DFT results

Ru$_4$NaO$_8$ (space group I4/m) by r2SCAN meta-GGA → magnetic moment 0.00 Bohr magnetons per atom
YCoC2H (space group Amm2) by DFT (PBE) → magnetic moment 0.00 Bohr magnetons per atom
Zr$_2$Tl$_3$Br$_9$ (space group P6$_3$/m) by rev-vdW-DF2 → magnetic moment 0.00 Bohr magnetons per atom
Rh$_4$Ba$_3$Ge$_4$ (space group I$\bar{4}$3m) by DFT (PBE) → magnetic moment 0.00 Bohr magnetons per atom
Sc$_2$Li$_3$P$_3$ (space group R$\bar{3}$m) by r2SCAN meta-GGA → magnetic moment 0.00 Bohr magnetons per atom
TiW3MoC5 (space group R3m) by r2SCAN meta-GGA → magnetic moment 0.00 Bohr magnetons per atom
SrBa$_2$TeO$_6$ (space group R$\bar{3}$) by r2SCAN meta-GGA → magnetic moment 0.00 Bohr magnetons per atom
La2Ti2SiO9 (space group C2/m) by r2SCAN meta-GGA → magnetic moment 0.00 Bohr magnetons per atom
Cu$_3$Ni$_3$Mn$_4$Si$_2$ (space group C2/m) by r2SCAN meta-GGA → magnetic moment 0.00 Bohr magnetons per atom
FeBaF$_4$ (space group Cmc2$_1$) by r2SCAN meta-GGA → magnetic moment 0.00 Bohr magnetons per atom
K4CuNiS4 (space group I222) by r2SCAN meta-GGA → magnetic moment 0.00 Bohr magnetons per atom
SrP$_2$N$_4$ (space group Ama2) by r2SCAN meta-GGA → magnetic moment 0.00 Bohr magnetons per atom
Pd$_6$Si$_2$P (space group P$\bar{6}$2m) by r2SCAN meta-GGA → magnetic moment 0.00 Bohr magnetons per atom
zinc indium sulfide (space group Imma) by r2SCAN+rVV10 → magnetic moment 0.00 Bohr magnetons per atom
K4MnMo3O12 (space group P1) by r2SCAN+U → magnetic moment 0.00 Bohr magnetons per atom
Fe$_2$CoSe$_4$ (space group Pban) by r2SCAN meta-GGA → magnetic moment 0.00 Bohr magnetons per atom
HfTaSi (space group Fmmm) by r2SCAN meta-GGA → magnetic moment 0.00 Bohr magnetons per atom
CrErO$_4$ (space group I4$_1$/a) by r2SCAN+U (remark: 4f moments left out; the magnetic order is undecided) → magnetic moment 0.00 Bohr magnetons per atom
Sn$_2$MnO$_6$ (space group P4$_2$/mnm) by DFT (PBE) → magnetic moment 0.33 Bohr magnetons per atom
CuHgTeI (space group Pmma) by HSE06+D3 → magnetic moment 0.00 Bohr magnetons per atom
BaCdC$_2$O$_6$ (space group R$\bar{3}$c) by HSE06 hybrid DFT → magnetic moment 0.00 Bohr magnetons per atom
GaInCdS$_4$ (space group R3m) by r2SCAN+rVV10 → magnetic moment 0.00 Bohr magnetons per atom
VLi$_2$NaO$_4$ (space group Pmn2$_1$) by r2SCAN meta-GGA → magnetic moment 0.00 Bohr magnetons per atom
Pt$_2$MnLu$_2$ (space group Immm) by r2SCAN meta-GGA → magnetic moment 0.00 Bohr magnetons per atom